Simulation summary

- NbNiSi (101) (P4_2/mmc), 13.2 Å slab: AM05 work function 3.12 eV
- SiO2 (I41/amd), (100) surface, 3.5 Å film: PBE+D3 electron affinity 3.06 eV [observed: SiO2 (amorphous): electron affinity 0.9 eV (298 K)]